DFT results

Calculations on a nanosheet of monoclinic PtSnS3Se [Cm, No. 8] (N = 2 layers) with r2SCAN-L (remark: doubtful) yield an E_vac − E_VBM of 6.33 eV. With optB88-vdW, we obtain for the (001) surface of LiYF4 [I41/a] (10.7 Å film) an E_vac − E_VBM of 9.04 eV. With DFT-HSE06, we obtain for the (11-20) surface plane of rhombohedral TlAsTe2 [R3m, No. 160] (thickness t = 10.4 Å) an E_vac − E_VBM of 4.90 eV. With DFT-HSE06, we obtain for the (100) surface plane of orthorhombic yttrium tantalate [Pmn21, No. 31] (thickness t = 10.6 Å) (remark: doubtful: the cells may differ in a second way, such as a distortion that only some of them made, so their differences needn't come from the stated change) an E_vac − E_VBM of 6.95 eV.